DFT results

rhombohedral Hg3CdSe4 (R3m)
functional: DFT-PBEsol
calculated energy gap: 0.00 eV